Computed values

diffusion of the interstitial O along the coincidence interface of RuAl(110) with Si-terminated 3C-SiC(111), 13:20 surface unit cells, twist angle 16.1°, in-plane strain in SiC of 0.8% and -1.3%
functional: GGA-PBEsol
remark: the same calculation in r2SCAN missed its lab check; an idealized interface
segregation energy of the defect from the RuAl lattice interior (negative = trapped at the boundary): -2.41 eV